Crystal  Space group  Functional  Result
Lu₄Ti₃O₁₂  R3̄  SevenNet-l3i5 (machine-learned potential)  wavenumber of the lowest-lying optical phonon at the Brillouin zone centre (negative if imaginary) 56.82 cm^-1
4H-SnS₂  P6₃mc  optB88-vdW  G_Hill 22.34 GPa; aggregate Young's modulus Y (VRH) 55.90 GPa; single-crystal elastic constant C11 114.3 GPa; single-crystal elastic constant C12 30.78 GPa; single-crystal elastic constant C13 17.17 GPa